gas-phase reaction [SnCl2]2 → 2 SnCl2 by a collision-limit estimate on PBE0-D3(BJ) (remark: not checked against measurements) -> log10(k∞,max/s⁻¹) at 200 °C 6.1, log10(k∞,max/s⁻¹) at 300 °C 8.3, log10(k∞,max/s⁻¹) at 400 °C 9.8
gas-phase reaction WCl4(OH)2 → WCl3(OH)2 + Cl by a collision-limit estimate on PBE0-D3(BJ) (remark: not checked against measurements) -> log10(k∞,max/s⁻¹) at 200 °C -7.6, log10(k∞,max/s⁻¹) at 300 °C -3.2, log10(k∞,max/s⁻¹) at 400 °C -0.1